Computed values

r2SCAN+rVV10 run on orthorhombic Mg2CdS3 (#36) finished: average volume per atom = 23.2 Å³/atom